{"formula": "ScAgTe2O8", "sg": "Cmmm", "xc": "r2SCAN meta-GGA", "vibrational free energy (50 K) [meV/atom]": 64, "vibrational free energy (100 K) [meV/atom]": 63, "vibrational free energy (200 K) [meV/atom]": 53, "vibrational free energy (298 K) [meV/atom]": 35, "vibrational free energy (600 K) [meV/atom]": -54, "vibrational free energy (1000 K) [meV/atom]": -228}
{"formula": "CaSr3S4", "sg": "P4/mmm", "case": "at 600 K", "xc": "r2SCAN+rVV10", "median free path (heat carriers) [nm]": 22, "median speed (heat carriers) [km/s]": 2.8, "median lifetime (heat carriers) [ps]": 7.7}
{"formula": "MgCa2Sb2", "sg": "Cmc21", "xc": "r2SCAN+rVV10 and r2SCAN", "elastic constant (C44) [GPa]": 20.5, "elastic constant (C55) [GPa]": 33.3, "elastic constant (C66) [GPa]": 36.5}
{"formula": "Al5Mn3", "sg": "I4/mmm", "xc": "DFT (PBEsol)", "electron phonon coupling lambda (carriers by spin, minority)": 0.24, "transport electron phonon coupling (carriers by spin, minority)": 0.24}
{"formula": "Hf2Ni2InBi", "sg": "I-42d", "xc": "r2SCAN meta-GGA", "rms displacement along one axis at 0 K (Hf) [Å]": 0.030, "rms displacement along one axis at 0 K (Ni) [Å]": 0.039, "rms displacement along one axis at 0 K (In) [Å]": 0.034, "rms displacement along one axis at 0 K (Bi) [Å]": 0.029}
{"formula": "Ba3SrN2F2", "sg": "Cm", "case": "holes", "xc": "r2SCAN + SOC", "remark": "The undoped crystal's own electrons and holes change the coefficient by 10 μV/K or more up to 10¹⁸ per cm³ at 900 K, and the second set's often at heavier doping and lower temperature too. Those values hang on the gap, and on giving electrons and holes the same relaxation time. r2SCAN usually makes a gap too narrow. HSE06 gives these bands a gap of 2.14 eV; The holes are so heavy that they may hop rather than move in bands, which the calculation assumes", "highest power factor over relaxation time (300 K) [×10¹⁰ W/(m K² s)]": 13, "highest power factor over relaxation time (600 K) [×10¹⁰ W/(m K² s)]": 14, "highest power factor over relaxation time (900 K) [×10¹⁰ W/(m K² s)]": 14}
{"formula": "BaTb2NiO5", "sg": "Immm", "xc": "r2SCAN+U and HSE06", "strongest infrared line [cm-1]": 314, "strongest infrared line's intensity [km/mol]": 1588, "total infrared intensity [km/mol]": 6424, "highest polar longitudinal frequency [cm-1]": 796}
{"formula": "γ-lithium beryllium silicate", "case": "p-type transport", "xc": "HSE06 + SOC", "Seebeck coefficient at 600 K (doping 1e+18 per cm³) [μV/K]": 756, "Seebeck coefficient at 600 K (doping 1e+19 per cm³) [μV/K]": 558, "Seebeck coefficient at 600 K (doping 1e+20 per cm³) [μV/K]": 364, "Seebeck coefficient at 600 K (doping 1e+21 per cm³) [μV/K]": 197}
{"formula": "AgYSrSe2S", "sg": "Cmcm", "xc": "r2SCAN meta-GGA", "remark": "without LO-TO splitting", "top optical phonon [cm⁻¹]": 252}
{"formula": "SrLuCuS3", "sg": "Cmcm", "case": "electrons", "xc": "HSE06 + SOC", "Seebeck coefficient at 300 K (doping 1e+18 per cm³) [μV/K]": -423, "Seebeck coefficient at 300 K (doping 1e+19 per cm³) [μV/K]": -231, "Seebeck coefficient at 300 K (doping 1e+20 per cm³) [μV/K]": -78}
{"formula": "Hf7Sr2O16", "sg": "R-3", "xc": "r2SCAN meta-GGA", "strongest infrared line [cm-1]": 301, "strongest infrared line's intensity [km/mol]": 6258, "total infrared intensity [km/mol]": 24780, "highest polar longitudinal frequency [cm-1]": 729}
{"formula": "MoCrS4", "sg": "P-6m2", "xc": "r2SCAN+rVV10", "vibrational free energy (50 K) [meV/atom]": 53, "vibrational free energy (100 K) [meV/atom]": 52, "vibrational free energy (200 K) [meV/atom]": 43, "vibrational free energy (298 K) [meV/atom]": 25, "vibrational free energy (600 K) [meV/atom]": -69, "vibrational free energy (1000 K) [meV/atom]": -251}